monoclinic Ni3Sb2Se2 (space group C2/m); r2SCAN meta-GGA; nearest-neighbour Ni–Se distance 2.41 Å; nearest-neighbour Ni–Sb distance 2.58 Å